Calculated properties

W (single atom) / free-standing pristine 1L 1H-NbS2 (where it lands) was studied in rev-vdW-DF2, where its Hirshfeld moment of W equals 0.00 μB and its net spin moment equals 0 μB.

Within rev-vdW-DF2, one W atom on free-standing pristine monolayer 1H-TaS2 (at its deepest site) is found to have a Hirshfeld moment of W of 0.00 μB and a net spin moment of 0 μB.

Within r²SCAN+rVV10, one tungsten atom on an unsupported 1T-TiS2 monolayer with two sulfur vacancies, one on each side, at the closest possible distance (at the transition state for passing through) (remark: the spin state depends on the k-mesh) is found to have a Hirshfeld moment of W of 0.07 μB and a net spin moment of 3.99 μB.

Within r²SCAN+rVV10, one W atom on free-standing monolayer 1T-HfSe2 with one Se vacancy in the upper face (at the transition state for passing through) (remark: the spin state depends on the k-mesh) is found to have a Hirshfeld moment of W of 0.25 μB and a net spin moment of 2 μB.

Within r²SCAN+rVV10, single W atom on S-deficient freestanding monolayer 1T-PtS2, one S atom removed from the top surface (where it lands from below) (remark: the spin state depends on the k-mesh) is found to have a Hirshfeld moment of W of 2.12 μB and a net spin moment of 6 μB.

one W atom on free-standing 1L 1H-MoS2 with a 21.8°-misoriented 5-7 tilt boundary with Mo-Mo bonds (at its deepest site) was studied in r²SCAN+rVV10 (remark: the spin state depends on the k-mesh), where its Hirshfeld moment of W equals 0.01 μB and its net spin moment equals 4 μB.